GGA-PBEsol predicts that InBP2 (P3m1) has a lowest optical phonon at the zone centre (negative if imaginary) of 69.49 cm⁻¹.